DFT results

WVO4 [I41md] | r²SCAN-L (remark: doubtful: it includes the strain energy of another functional's geometry) | energy relative to the composition-weighted average of VO2 and WO2 in their P42/mnm forms: -41.33 meV per atom